DFT results

orthorhombic Ti2CN (space group No. 38), neutral nitrogen-site vacancy (V(N)) (site 3 of 3), 24-atom cell, from the pure elements by DFT-PBEsol => energy of formation 3.07 eV
orthorhombic ordered Ga0.5Al0.5P (space group No. 26), (0 1 0) face, 13.3 Å film by HSE06@PBE => conduction band minimum below the vacuum level 3.50 eV
monoclinic WMoS2Se2 (space group No. 8) by PBE+D3(BJ) => average volume per atom 18.6 Å3/atom
cubic indium zinc sulfide by DFT-PBE => formation enthalpy -0.61 eV atom⁻¹
monoclinic Si2GeN4 (space group No. 11) by DFT (LDA) => shortest interatomic distance d_min 1.724 Å
monoclinic HfSnS4 (space group No. 10), two-dimensional (2D) nanosheet, 2 layers by r2SCAN+rVV10 => VBM depth below vacuum 6.92 eV
rhombohedral Sc3BIn (space group No. 166), nitrogen on the boron site (N(B)), 1 in 7 by DFT (LDA) (remark: doubtful: it includes the strain energy of another functional's geometry) => substitution energy -5.36 eV
orthorhombic Al4BAs5 (space group No. 44) by PBE0@PBE => calculated bandgap 2.26 eV
monoclinic ordered Ta0.75Nb0.25N (space group No. 5) by DFT-PBE => calculated bandgap 0.49 eV
orthorhombic BeCd2SSe2 (space group No. 44) by DFT-PBE => formation enthalpy -0.66 eV atom⁻¹
AuGa2 (space group Fm-3m), (111) surface, 7.0 Å film by PBEsol+D3 => work function Φ 4.23 eV
monoclinic AsPS3 (space group No. 14), two-dimensional (2D) nanosheet, 2 layers by PBE+D3(BJ) => VBM depth below vacuum 5.71 eV
VNbO4 (space group P21/c), (010) surface, 7.1 Å film by r2SCAN+D3(BJ) => work function Φ 5.52 eV
monoclinic GaTaTe4 (space group No. 10), two-dimensional (2D) nanosheet, 3 layers by PBE+D3(BJ) => mean distance to the closest neighbouring atom 2.746 Å, separation of the outermost nuclei along the surface normal 16.27 Å, average layer spacing d_avg 6.366 Å
trigonal Ga2NP (space group No. 156), (11-20) face, 3.5 Å film by DFT-PBEsol => VBM depth below vacuum 5.50 eV
rock-salt RbH (space group Fm-3m), (110) surface, 8.4 Å film by PBE+D3(BJ) => VBM depth below vacuum 3.15 eV
trigonal ordered MoSe0.5Te1.5 (space group No. 156), bismuth on the tellurium site (Bi(Te)) (site 6 of 6), 1 in 18 by rVV10 => substitution energy 1.26 eV
orthorhombic niobia (Nb2O5) (space group No. 59), (0 1 0) face, 6.4 Å film by DFT-PBEsol => VBM depth below vacuum 5.80 eV; vs experimental value: Nb2O5 (phase not stated): ionisation energy = 7.79 eV
InAl2Ga3N6 (space group Cm) by DFT-PBE => average volume per atom 12.0 Å3/atom
tetragonal ordered Sc0.5In0.5N (space group No. 123) by DFT-PBEsol => compression modulus 195 GPa
monoclinic La2YLuO6 (space group No. 8) by DFT-PBE (remark: without LO-TO splitting) => highest phonon wavenumber at q = 0 (without LO–TO splitting) 551 cm^-1
NiCu2, (010)-oriented slab, about 11 Å thick, with Ag for the outermost Cu by WC => D(E) averaged from about 0.2 eV below to about 0.2 eV above E_F 0.744 states/eV per atom, spin polarization near E_F -25.20 %
orthorhombic Fe3Co4Ni5 (space group No. 47), gallium on the nickel site (Ga(Ni)) (site 3 of 3), 20% Ga by DFT-PBE => D(E) averaged from about 0.4 eV below to about 0.4 eV above E_F 0.918 states/eV per atom, spin polarization near E_F -49.03 %, net magnetic moment of the simulation cell (spin only) 16.01 μB, largest local spin magnetic moment μ_spin 2.717 μB
Ge4Te3Se (space group R3m) by DFT-r2SCAN => formation enthalpy -0.05 eV atom⁻¹
CaCd3, (111) film, about 13 Å thick, with La for the outermost Ca by DFT-PBEsol => mean distance to the closest neighbouring atom 3.103 Å, separation of the outermost nuclei along the surface normal 10.96 Å, minimum distance d_min from a substitution site to any atom in the rest of the slab 3.250 Å
monoclinic Ga3Al3As5P (space group No. 8) by SevenNet-l3i5 (machine-learned potential) => formation enthalpy -0.44 eV atom⁻¹
LiAlH4 (space group P-43m), (110) surface, 11.3 Å film by DFT-PBEsol => slab thickness between the outermost nuclei 11.30 Å, shortest interatomic distance d_min 1.589 Å
B1 lead(II) telluride, (0 0 1) face, 6.6 Å film by DFT-PBE => VBM depth below vacuum 4.56 eV; vs experimental value: PbTe (Fm-3m): ionisation energy = 5 eV (sum of gap and electron affinity)
trigonal Cd2PCl (space group No. 156), (11-20) face, 6.4 Å film by DFT (LDA) => VBM depth below vacuum 5.65 eV
Hg3S2Te (space group P3m1), (11-20) surface, 4.3 Å film by DFT (LDA) => VBM depth below vacuum 5.45 eV
MgZnO2 (space group P3m1), neutral Mg vacancy (site 1 of 3), 48-atom cell by DFT-PBEsol (remark: doubtful: the moment doesn't fit the electron count, so bands are partly filled on this k-mesh) => calculated largest energy gap near the Fermi level 2.188 eV, calculated electronic gap between occupied and empty levels 0.000 eV; vs experimental value: Mg0.5Zn0.5O (alloy): band gap = 4.5 eV (film, metastable solid solution)
SnGe5Si2 (space group P3m1), neutral Ge vacancy (site 2 of 5), 32-atom cell, from the pure elements by DFT (LDA) (remark: doubtful: it includes the strain energy of another functional's geometry) => energy of formation 2.61 eV